With r²SCAN, we obtain for the (0001) surface plane of rhombohedral ULu6O12 a surface energy γ of 0.9 J/m2. With HSE, we obtain for Sc2Se2S (space group Fddd) a calculated minimum direct band gap of 1.63 eV.